Computed values

| compound | space group | case | method | result |
|---|---|---|---|---|
| Sr2AuGa7 | P-4m2 | 197Au Mössbauer spectrum | r²SCAN | gold quadrupole splitting Δ -1.36 mm/s; gold electric field gradient (V$_{zz}$) -12.8 ×10²¹ V/m²; η$_Q$(Au) 0.00 |
| Hf$_3$Co$_2$Ir | No. 65 | - | r²SCAN | iridium electric field gradient (V$_{zz}$) 17.0 ×10²¹ V/m²; η$_Q$(Ir) 0.20 |